Formula & Symmetry & Method & Remark & Highest zone-center phonon frequency [cm-1] \\
\hline
Zn$_2$SeTe & No. 156 & PW91 & without LO-TO splitting & 210 \\
Ni2Al5 & C2/m & EAM (force field) & doubtful: it relaxed to a cell whose proportions differ from the given one's by over 8%; without LO-TO splitting & 382 \\
TiNiSi$_4$ & No. 166 & SevenNet-l3i5 (machine-learned potential) & without LO-TO splitting & 422 \\
PtAu$_2$Cu$_9$ & No. 164 & PET-MAD-S 1.6 (machine-learned potential) & without LO-TO splitting & 223 \\
Mn$_2$CoNiP$_2$ & No. 11 & PET-OMat-S (machine-learned potential) & without LO-TO splitting & 431 \\
WMoGeSi$_3$ & No. 38 & PET-OMat-S (machine-learned potential) & without LO-TO splitting & 392 \\
RuCoGaAl & P4mm & SevenNet-0 (machine-learned potential) & without LO-TO splitting & 297 \\
Mg$_2$SnS$_3$ & No. 71 & r²SCAN & without LO-TO splitting & 278 \\
NiClI & No. 160 & DFT-LDA & without LO-TO splitting & 231 \\
GaAlS$_3$ & No. 9 & GGA-PBEsol & without LO-TO splitting & 493 \\
Ni$_2$AlAs & No. 26 & GGA-PBEsol & without LO-TO splitting & 359 \\
MgZnF$_4$ & No. 65 & SevenNet-0 (machine-learned potential) & without LO-TO splitting & 484 \\
GeSi4C & P3m1 & GGA-PBEsol & without LO-TO splitting & 728 \\
Nb$_4$CN$_2$ & No. 119 & GGA-PBEsol & without LO-TO splitting & 630 \\
AgBi2S3Br & P21/m & SevenNet-l3i5 (machine-learned potential) & without LO-TO splitting & 281 \\
ZnAl$_3$C$_3$ & No. 160 & PET-OMat-S (machine-learned potential) & without LO-TO splitting & 701 \\